## glassy Co49Fe23Ta15Nb13
r2SCAN results
remark: a learned potential made the glass; some cells are partly ordered
mass density (ρ): 10.3 g/cm^3

## 76HfO2·24GeO2 glass
r2SCAN+rVV10 results
remark: a learned potential made the glass
mass density (ρ): 7.96 g/cm^3

## amorphous Hf51Al49 oxide
r2SCAN+rVV10 results
remark: a learned potential made the glass
mass density (ρ): 7.04 g/cm^3

## amorphous Fe71B19Cr10
r2SCAN results
remark: a learned potential made the glass
mass density (ρ): 7.245 g/cm^3
average CN: 12.26
average bond length: 2.487 angstrom
E_form: 0.085 eV/atom

## As39Se55S6 glass
r2SCAN+rVV10 results
remark: a learned potential made the glass
mass density (ρ): 4.295 g/cm^3
Young's modulus of elasticity: 15.107 GPa
average CN: 2.403
average bond length: 2.412 angstrom
E_form: -0.039 eV/atom

## 30.9Al2O3·56.1SiO2·12.9Y2O3 glass
a learned potential results
mass density (ρ): 3.075 g/cm^3
atom density: 75.993 atoms/nm³
average cation CN: 4.610

## Ga17Sb23Se60 glass
r2SCAN+rVV10 results
remark: a learned potential made the glass
mass density (ρ): 5.00 g/cm^3

## amorphous La84Al16 oxide
r2SCAN+rVV10 results
remark: a learned potential made the glass
mass density (ρ): 5.83 g/cm^3